DFT results

Q: What does scalar-relativistic MP2 give for an isolated neutral S–Os atom pair (lowest electronic state found, relative to the separate atoms) (remark: not checked against measurements; lacks spin-orbit coupling, which matters here; far from CCSD(T), as second order isn't enough)?
A: The energy relative to the separated atoms at R = 1.4 Å is 12.76 eV.

Q: What does scalar-relativistic Hartree-Fock give for an isolated neutral Sb–Ba atom pair (lowest electronic state found, relative to the separate atoms) (remark: not checked against measurements)?
A: The energy relative to the separated atoms at R = 0.8 Å is 804.3 eV, the energy relative to the separated atoms at R = 0.9 Å is 516.0 eV, the energy relative to the separated atoms at R = 1 Å is 336.8 eV, the energy relative to the separated atoms at R = 1.1 Å is 226.4 eV, the energy relative to the separated atoms at R = 1.2 Å is 156.3 eV and the energy relative to the separated atoms at R = 1.3 Å is 110.3 eV.

Q: What does scalar-relativistic ωB97M-V give for an isolated neutral Se–Kr atom pair (lowest electronic state found, relative to the separate atoms) (remark: not checked against measurements)?
A: The energy relative to the separated atoms at R = 1.3 Å is 47.85 eV, the energy relative to the separated atoms at R = 1.4 Å is 31.93 eV, the energy relative to the separated atoms at R = 1.5 Å is 21.23 eV, the energy relative to the separated atoms at R = 1.6 Å is 14.07 eV, the energy relative to the separated atoms at R = 1.8 Å is 6.196 eV and the energy relative to the separated atoms at R = 2 Å is 2.834 eV.

Task: estimate the scalar-relativistic Hartree-Fock result for an isolated neutral Cr–Hf atom pair (lowest electronic state found, relative to the separate atoms) (remark: not checked against measurements; lacks spin-orbit coupling, which matters here).
Answer: energy relative to the separated atoms at R = 1 Å 129.4 eV, energy relative to the separated atoms at R = 1.1 Å 80.88 eV, energy relative to the separated atoms at R = 1.2 Å 52.02 eV, energy relative to the separated atoms at R = 1.3 Å 33.86 eV, energy relative to the separated atoms at R = 1.4 Å 22.60 eV and energy relative to the separated atoms at R = 1.5 Å 15.31 eV

Task: estimate the scalar-relativistic LDA result for an isolated neutral Sb–Hg atom pair (lowest electronic state found, relative to the separate atoms) (remark: not checked against measurements).
Answer: energy relative to the separated atoms at R = 0.9 Å 536.5 eV, energy relative to the separated atoms at R = 1 Å 341.5 eV, energy relative to the separated atoms at R = 1.1 Å 219.3 eV, energy relative to the separated atoms at R = 1.2 Å 141.7 eV, energy relative to the separated atoms at R = 1.3 Å 91.30 eV and energy relative to the separated atoms at R = 1.4 Å 58.90 eV

Task: estimate the scalar-relativistic CCSD(T) result for an isolated neutral N–Ne atom pair (lowest electronic state found, relative to the separate atoms) (remark: not checked against measurements).
Answer: energy relative to the separated atoms at R = 0.07 Å 9171.3 eV, energy relative to the separated atoms at R = 0.1 Å 5468.1 eV, energy relative to the separated atoms at R = 0.125 Å 3836.9 eV, energy relative to the separated atoms at R = 0.15 Å 2817.8 eV, energy relative to the separated atoms at R = 0.2 Å 1683.9 eV and energy relative to the separated atoms at R = 0.25 Å 1114.0 eV

Task: estimate the scalar-relativistic ωB97M-V result for an isolated neutral As–Br atom pair (lowest electronic state found, relative to the separate atoms) (remark: not checked against measurements).
Answer: energy relative to the separated atoms at R = 0.6 Å 1052.2 eV, energy relative to the separated atoms at R = 0.7 Å 583.1 eV, energy relative to the separated atoms at R = 0.8 Å 340.1 eV, energy relative to the separated atoms at R = 0.9 Å 210.2 eV, energy relative to the separated atoms at R = 1 Å 135.3 eV and energy relative to the separated atoms at R = 1.1 Å 88.81 eV

Task: estimate the scalar-relativistic Hartree-Fock result for an isolated neutral Sn–La atom pair (lowest electronic state found, relative to the separate atoms) (remark: not checked against measurements).
Answer: energy relative to the separated atoms at R = 1.4 Å 71.51 eV, energy relative to the separated atoms at R = 1.5 Å 50.63 eV, energy relative to the separated atoms at R = 1.6 Å 35.78 eV, energy relative to the separated atoms at R = 1.8 Å 17.41 eV, energy relative to the separated atoms at R = 2 Å 8.174 eV and energy relative to the separated atoms at R = 2.2 Å 3.588 eV

Task: estimate the scalar-relativistic r²SCAN result for an isolated neutral K–I atom pair (lowest electronic state found, relative to the separate atoms) (remark: not checked against measurements).
Answer: energy relative to the separated atoms at R = 1.2 Å 89.65 eV, energy relative to the separated atoms at R = 1.3 Å 62.47 eV, energy relative to the separated atoms at R = 1.4 Å 43.84 eV, energy relative to the separated atoms at R = 1.5 Å 31.17 eV, energy relative to the separated atoms at R = 1.6 Å 22.29 eV and energy relative to the separated atoms at R = 1.8 Å 10.73 eV

Q: What does scalar-relativistic Hartree-Fock give for an isolated pair of neutral N and Cr atoms (lowest electronic state found, relative to the separate atoms) (remark: not checked against measurements)?
A: The energy relative to the separated atoms at R = 0.35 Å is 1005.6 eV, the energy relative to the separated atoms at R = 0.4 Å is 726.7 eV, the energy relative to the separated atoms at R = 0.45 Å is 534.0 eV, the energy relative to the separated atoms at R = 0.5 Å is 391.6 eV, the energy relative to the separated atoms at R = 0.6 Å is 210.0 eV and the energy relative to the separated atoms at R = 0.7 Å is 112.9 eV.

Task: estimate the scalar-relativistic CCSD(T) result for an isolated neutral Sc–Tc atom pair (lowest electronic state found, relative to the separate atoms) (remark: not checked against measurements).
Answer: energy relative to the separated atoms at R = 0.9 Å 176.2 eV, energy relative to the separated atoms at R = 1 Å 105.0 eV, energy relative to the separated atoms at R = 1.1 Å 63.03 eV, energy relative to the separated atoms at R = 1.2 Å 37.28 eV, energy relative to the separated atoms at R = 1.3 Å 21.08 eV and energy relative to the separated atoms at R = 1.4 Å 10.99 eV

Task: estimate the scalar-relativistic PBE0 result for an isolated neutral Ga–Sr atom pair (lowest electronic state found, relative to the separate atoms) (remark: not checked against measurements).
Answer: energy relative to the separated atoms at R = 1.2 Å 62.73 eV, energy relative to the separated atoms at R = 1.3 Å 42.87 eV, energy relative to the separated atoms at R = 1.4 Å 29.63 eV, energy relative to the separated atoms at R = 1.5 Å 20.75 eV, energy relative to the separated atoms at R = 1.6 Å 14.72 eV and energy relative to the separated atoms at R = 1.8 Å 7.575 eV

Q: What does scalar-relativistic MP2 give for an isolated pair of neutral Mo and Sb atoms (lowest electronic state found, relative to the separate atoms) (remark: not checked against measurements; less sure, as one determinant describes the pair poorly)?
A: The energy relative to the separated atoms at R = 1.6 Å is 21.19 eV.

Task: estimate the scalar-relativistic LDA result for an isolated pair of neutral Cu and Ir atoms (lowest electronic state found, relative to the separate atoms) (remark: not checked against measurements).
Answer: energy relative to the separated atoms at R = 0.35 Å 7812.5 eV, energy relative to the separated atoms at R = 0.4 Å 5285.5 eV, energy relative to the separated atoms at R = 0.45 Å 3705.5 eV, energy relative to the separated atoms at R = 0.5 Å 2662.6 eV, energy relative to the separated atoms at R = 0.6 Å 1406.4 eV and energy relative to the separated atoms at R = 0.7 Å 760.3 eV

Q: What does scalar-relativistic MP2 give for an isolated Cl⁰–Cl⁰ atom pair (lowest electronic state found, relative to the separate atoms) (remark: not checked against measurements; less sure, as one determinant describes the pair poorly)?
A: The energy relative to the separated atoms at R = 0.15 Å is 10258.4 eV, the energy relative to the separated atoms at R = 0.2 Å is 5892.0 eV, the energy relative to the separated atoms at R = 0.25 Å is 3727.0 eV and the energy relative to the separated atoms at R = 0.3 Å is 2566.0 eV.

Task: estimate the scalar-relativistic Hartree-Fock result for an isolated neutral He–Sc atom pair (lowest electronic state found, relative to the separate atoms) (remark: not checked against measurements).
Answer: energy relative to the separated atoms at R = 0.6 Å 80.68 eV, energy relative to the separated atoms at R = 0.7 Å 52.59 eV, energy relative to the separated atoms at R = 0.8 Å 36.01 eV, energy relative to the separated atoms at R = 0.9 Å 25.02 eV, energy relative to the separated atoms at R = 1 Å 17.29 eV and energy relative to the separated atoms at R = 1.1 Å 11.82 eV

Q: What does scalar-relativistic Hartree-Fock give for an isolated neutral Cr–Mn atom pair (lowest electronic state found, relative to the separate atoms) (remark: not checked against measurements)?
A: The energy relative to the separated atoms at R = 1.8 Å is 4.642 eV, the energy relative to the separated atoms at R = 2 Å is 2.699 eV and the energy relative to the separated atoms at R = 2.2 Å is 1.551 eV.

Task: estimate the scalar-relativistic LDA result for an isolated neutral Cl–Cd atom pair (lowest electronic state found, relative to the separate atoms) (remark: not checked against measurements).
Answer: energy relative to the separated atoms at R = 0.25 Å 8614.0 eV, energy relative to the separated atoms at R = 0.3 Å 5742.7 eV, energy relative to the separated atoms at R = 0.35 Å 3948.9 eV, energy relative to the separated atoms at R = 0.4 Å 2758.7 eV, energy relative to the separated atoms at R = 0.5 Å 1470.7 eV and energy relative to the separated atoms at R = 0.6 Å 859.4 eV

Q: What does scalar-relativistic PBE0 give for an isolated neutral Si–Fe atom pair (lowest electronic state found, relative to the separate atoms) (remark: not checked against measurements)?
A: The energy relative to the separated atoms at R = 1.1 Å is 34.54 eV, the energy relative to the separated atoms at R = 1.2 Å is 21.52 eV, the energy relative to the separated atoms at R = 1.3 Å is 13.14 eV, the energy relative to the separated atoms at R = 1.4 Å is 7.734 eV, the energy relative to the separated atoms at R = 1.5 Å is 4.224 eV and the energy relative to the separated atoms at R = 1.6 Å is 1.755 eV.

Task: estimate the scalar-relativistic ωB97M-V result for an isolated neutral In–Hf atom pair (lowest electronic state found, relative to the separate atoms) (remark: not checked against measurements; lacks spin-orbit coupling, which matters here).
Answer: energy relative to the separated atoms at R = 1.1 Å 170.3 eV, energy relative to the separated atoms at R = 1.2 Å 112.3 eV, energy relative to the separated atoms at R = 1.3 Å 74.95 eV, energy relative to the separated atoms at R = 1.4 Å 50.60 eV, energy relative to the separated atoms at R = 1.5 Å 34.37 eV and energy relative to the separated atoms at R = 1.6 Å 23.23 eV

Task: estimate the scalar-relativistic r²SCAN result for an isolated pair of neutral V and W atoms (lowest electronic state found, relative to the separate atoms) (remark: not checked against measurements).
Answer: energy relative to the separated atoms at R = 0.3 Å 9476.7 eV, energy relative to the separated atoms at R = 0.35 Å 6315.7 eV, energy relative to the separated atoms at R = 0.4 Å 4300.9 eV, energy relative to the separated atoms at R = 0.45 Å 2994.7 eV, energy relative to the separated atoms at R = 0.5 Å 2139.9 eV and energy relative to the separated atoms at R = 0.6 Å 1161.2 eV

Q: What does scalar-relativistic ωB97M-V give for an isolated neutral Nb–Cs atom pair (lowest electronic state found, relative to the separate atoms) (remark: not checked against measurements)?
A: The energy relative to the separated atoms at R = 0.35 Å is 8588.0 eV, the energy relative to the separated atoms at R = 0.4 Å is 5909.1 eV, the energy relative to the separated atoms at R = 0.45 Å is 4253.8 eV, the energy relative to the separated atoms at R = 0.5 Å is 3165.6 eV, the energy relative to the separated atoms at R = 0.6 Å is 1820.6 eV and the energy relative to the separated atoms at R = 0.7 Å is 1061.0 eV.

Task: estimate the scalar-relativistic MP2 result for an isolated pair of neutral Mo and Xe atoms (lowest electronic state found, relative to the separate atoms) (remark: not checked against measurements).
Answer: energy relative to the separated atoms at R = 2.6 Å 0.690 eV, energy relative to the separated atoms at R = 2.8 Å 0.310 eV, energy relative to the separated atoms at R = 3 Å 0.128 eV, energy relative to the separated atoms at R = 3.25 Å 0.023 eV and energy relative to the separated atoms at R = 3.5 Å -0.021 eV

Q: What does scalar-relativistic PBE0 give for an isolated neutral Se–Rb atom pair (lowest electronic state found, relative to the separate atoms) (remark: not checked against measurements)?
A: The energy relative to the separated atoms at R = 0.3 Å is 8075.4 eV, the energy relative to the separated atoms at R = 0.35 Å is 5455.9 eV, the energy relative to the separated atoms at R = 0.4 Å is 3793.6 eV, the energy relative to the separated atoms at R = 0.45 Å is 2708.4 eV, the energy relative to the separated atoms at R = 0.5 Å is 2003.8 eV and the energy relative to the separated atoms at R = 0.6 Å is 1114.2 eV.

Task: estimate the scalar-relativistic MP2 result for an isolated neutral V–Ag atom pair (lowest electronic state found, relative to the separate atoms) (remark: not checked against measurements).
Answer: energy relative to the separated atoms at R = 0.3 Å 7172.4 eV, energy relative to the separated atoms at R = 0.35 Å 4818.5 eV, energy relative to the separated atoms at R = 0.4 Å 3367.9 eV, energy relative to the separated atoms at R = 0.45 Å 2424.0 eV, energy relative to the separated atoms at R = 0.5 Å 1792.5 eV and energy relative to the separated atoms at R = 0.6 Å 1007.1 eV

Task: estimate the scalar-relativistic r²SCAN result for an isolated neutral Fe–Ag atom pair (lowest electronic state found, relative to the separate atoms) (remark: not checked against measurements).
Answer: energy relative to the separated atoms at R = 1.3 Å 34.08 eV, energy relative to the separated atoms at R = 1.4 Å 22.15 eV, energy relative to the separated atoms at R = 1.5 Å 13.77 eV, energy relative to the separated atoms at R = 1.6 Å 8.302 eV, energy relative to the separated atoms at R = 1.8 Å 2.492 eV and energy relative to the separated atoms at R = 2 Å -0.011 eV

Q: What does scalar-relativistic PBE0 give for an isolated neutral Cl–Cs atom pair (lowest electronic state found, relative to the separate atoms) (remark: not checked against measurements)?
A: The energy relative to the separated atoms at R = 0.6 Å is 964.9 eV, the energy relative to the separated atoms at R = 0.7 Å is 584.9 eV, the energy relative to the separated atoms at R = 0.8 Å is 379.7 eV, the energy relative to the separated atoms at R = 0.9 Å is 257.2 eV, the energy relative to the separated atoms at R = 1 Å is 177.7 eV and the energy relative to the separated atoms at R = 1.1 Å is 123.4 eV.

Task: estimate the scalar-relativistic Hartree-Fock result for an isolated pair of neutral Fe and Cu atoms (lowest electronic state found, relative to the separate atoms) (remark: not checked against measurements).
Answer: energy relative to the separated atoms at R = 0.25 Å 8052.0 eV, energy relative to the separated atoms at R = 0.3 Å 5210.3 eV, energy relative to the separated atoms at R = 0.35 Å 3559.3 eV, energy relative to the separated atoms at R = 0.4 Å 2484.0 eV, energy relative to the separated atoms at R = 0.45 Å 1699.5 eV and energy relative to the separated atoms at R = 0.5 Å 1185.6 eV

Q: What does scalar-relativistic MP2 give for an isolated pair of neutral Rb and Pb atoms (lowest electronic state found, relative to the separate atoms) (remark: not checked against measurements; lacks spin-orbit coupling, which matters here)?
A: The energy relative to the separated atoms at R = 1.1 Å is 183.9 eV, the energy relative to the separated atoms at R = 1.2 Å is 123.9 eV, the energy relative to the separated atoms at R = 1.3 Å is 85.06 eV, the energy relative to the separated atoms at R = 1.4 Å is 59.17 eV, the energy relative to the separated atoms at R = 1.5 Å is 41.53 eV and the energy relative to the separated atoms at R = 1.6 Å is 29.33 eV.

Q: What does scalar-relativistic CCSD(T) give for an isolated pair of neutral Fe and Cd atoms (lowest electronic state found, relative to the separate atoms) (remark: not checked against measurements)?
A: The energy relative to the separated atoms at R = 0.3 Å is 7988.8 eV, the energy relative to the separated atoms at R = 0.35 Å is 5373.9 eV, the energy relative to the separated atoms at R = 0.4 Å is 3743.6 eV, the energy relative to the separated atoms at R = 0.45 Å is 2697.4 eV, the energy relative to the separated atoms at R = 0.6 Å is 1053.8 eV and the energy relative to the separated atoms at R = 0.7 Å is 587.8 eV.

Task: estimate the scalar-relativistic PBE0 result for an isolated neutral Ne–Hg atom pair (lowest electronic state found, relative to the separate atoms) (remark: not checked against measurements).
Answer: energy relative to the separated atoms at R = 2 Å 1.968 eV, energy relative to the separated atoms at R = 2.2 Å 0.980 eV, energy relative to the separated atoms at R = 2.4 Å 0.491 eV, energy relative to the separated atoms at R = 2.6 Å 0.244 eV, energy relative to the separated atoms at R = 2.8 Å 0.117 eV and energy relative to the separated atoms at R = 3 Å 0.053 eV

Task: estimate the scalar-relativistic Hartree-Fock result for an isolated pair of neutral P and Cd atoms (lowest electronic state found, relative to the separate atoms) (remark: not checked against measurements).
Answer: energy relative to the separated atoms at R = 1.2 Å 48.43 eV, energy relative to the separated atoms at R = 1.3 Å 33.04 eV, energy relative to the separated atoms at R = 1.4 Å 22.89 eV, energy relative to the separated atoms at R = 1.5 Å 16.00 eV, energy relative to the separated atoms at R = 1.6 Å 11.22 eV and energy relative to the separated atoms at R = 1.8 Å 5.578 eV